First-principles data

* GaO4Zn3 (space group No. 121): r2SCAN formation energy -1.56 eV/atom
* β-MoNi4: r2SCAN shear modulus 97 GPa, Young's modulus 258 GPa [experimental value: Ni0.8Mo0.2 (alloy, Fm-3m): Young's modulus 189 GPa (film, electrodeposited, 29 wt% Mo, about 6 nm grains, nanoindentation)]
* MnO4Ta (space group No. 13): HSE06 volume 10.9 Å³/atom
* Ti6ZnSn (space group P-6m2): PBEsol formation energy -0.22 eV/atom
* Cu2HgSeSiTe3 (space group No. 8), neutral Cu vacancy (VCu), Cu-rich limit: r2SCAN formation energy 0.04 eV
* As3Ba2Cu6 (space group No. 12): r2SCAN density 6.46 g/cm³, energy above competing phases 260 meV/atom, cohesive energy 3.54 eV/atom, states at Fermi level 0.16 per eV per atom
* Au2U (space group No. 191): r2SCAN formation energy -0.48 eV/atom
* B2O4Ra (space group No. 60): r2SCAN formation energy -2.83 eV/atom